Calculated properties

When amorphous In0.76Zn0.18Hf0.06O1.44 is calculated with r2SCAN+rVV10 (remark: a learned potential made the glass), the gravimetric density is 6.944 g/cm³, the E-modulus is 115 GPa, the ⟨CN_cation⟩ is 5.47, the average bond distance is 2.138 Å and the energy of formation from the elements is -1.89 eV/atom.